Computed values

According to r²SCAN, Pd$_2$CuSn$_4$ (space group R$\bar{3}$m, No. 166) (ε$_{biax}$ = +0.8% in the (10$\bar{1}$0) plane) has an out-of-plane strain normal to (10$\bar{1}$0) of -0.966 %.